Calculated properties

[r2SCAN shifted to the HSE06 gap] Ba₂CaCrO₆ (No. 225): static index of refraction (electronic only) = 2.54, electronic dielectric constant = 6.47, refractive index at 589 nm = 3.32, photon energy hν at the 1 per micron onset of direct absorption = 1.90 eV, computed energy difference ΔE (absorption onset minus band gap) = 0.25 eV, photon energy hν at the 10 per micron onset of direct absorption = 2.23 eV
[r2SCAN+rVV10 shifted to the HSE06 gap] YSCl (Pmmn): static index of refraction (electronic only) = 2.08, electronic dielectric constant = 4.31, refractive index at 589 nm = 2.15, optical anisotropy Δn in the long-wavelength limit = 0.164, refractive-index anisotropy at 589 nm = 0.206, ν_d = 19